Crystal & Case & Method & Remark & Result \\
\hline
unsupported (001) nanosheet comprising 6 cationic layers of orthorhombic Pca21-ZrO$_2$ & polar c axis, 2 NH$_3$ adsorbed on each surface per 27 Å² cell, surfaces labeled by the as-cut polarization & HSE06 on r2SCAN+rVV10 geometries & not checked against measurements; the film left that phase as it relaxed, and what it became depends on the search; rough, as the bare film leaves this phase & ΔE$_{ads}$ per NH$_3$ vs. the bare slab (exothermic if negative) -0.700 eV \\
unsupported (001) nanosheet comprising 4 cationic layers of orthorhombic Pca21-Hf$_{0.5}$Zr$_{0.5}$O$_2$ & polar axis: c, ordering: alternate Hf/Zr planes, positive face: F⁻ added, negative face: O → F, count on each face: 1 per 26 Å² cell & r2SCAN+rVV10 & not checked against measurements; rough, as the bare film leaves this phase & energy change ΔE on adding charges to the faces of the bare film by uptake of HF and loss of H$_2$O (per pair, negative when favoured) -1.772 eV \\